the reaction C2H5* → CH3CH* + H* on Ru(10-15)
functional: rev-vdW-DF2
remark: not checked against measurements
reaction energy relative to isolated adsorbed species, without coadsorbate interactions: -0.22 eV

clean α-Al2O3(1-102), surface Al atom (bonded to 6 O; 1.7 Å below the surface's top heavy atom; one of 10 alike)
functional: r²SCAN+rVV10
d_min(Al–O): 1.87 Å
longest Al–O bond: 2.02 Å

solid Ag2(C10H19N2)2 (C10H19N2 has SMILES CC(C)(C)N=C1CCC(C)(C)[N-]1), molecular solid, P21/c, 2 f.u. per primitive cell
functional: rev-vdW-DF2
average Ag-N bond distance: 2.099 Å
mean bridged Ag-Ag distance: 2.680 Å
shortest non-bonded C...H distance between molecules: 2.80 Å
shortest intermolecular hydrogen–hydrogen contact distance: 2.23 Å
shortest non-bonded N...H distance between molecules: 2.82 Å
shortest non-bonded Ag...C distance between molecules: 3.70 Å

unmodified molybdenum (110), ordered monolayer of the thiol C6H6S (R-SH → RS* + ½ H2, R = phenyl)
functional: rev-vdW-DF2
remark: this kind of calculation missed its lab check
grafting density giving the lowest per-molecule energy (of 3.58, 4.09 and 4.77): 3.58 molecules/nm²